Calculated properties

TiCu9 (C2/m) | DFT (r2SCAN) | resistivity times mean free path along worst axis: 18.6 ×10⁻¹⁶ Ω m²
CrTiSe3 (P21/m) | DFT (r2SCAN) | resistivity times mean free path along worst axis: 263 ×10⁻¹⁶ Ω m² | spin polarisation of current: 100 %
MgHf2Ga2 (P4/mbm) | DFT (r2SCAN) | resistivity times mean free path along worst axis: 33.3 ×10⁻¹⁶ Ω m²
K3CaF6 (P21/c) | DFT (r2SCAN) | resistivity times mean free path along worst axis: 471 ×10⁻¹⁶ Ω m² | spin polarisation of current: -100 %
Ba6RhPtAu2 (R3) | DFT (r2SCAN) | resistivity times mean free path along worst axis: 41.7 ×10⁻¹⁶ Ω m²
Ca2Yb(BO3)2 (C2/m) | DFT (r2SCAN) | resistivity times mean free path along worst axis: 306 ×10⁻¹⁶ Ω m²
LaPd5Ga7 (Imm2) | DFT (r2SCAN) | resistivity times mean free path along worst axis: 36.5 ×10⁻¹⁶ Ω m²
VMoRh6 (P-6m2) | DFT (r2SCAN) | resistivity times mean free path along worst axis: 11.0 ×10⁻¹⁶ Ω m²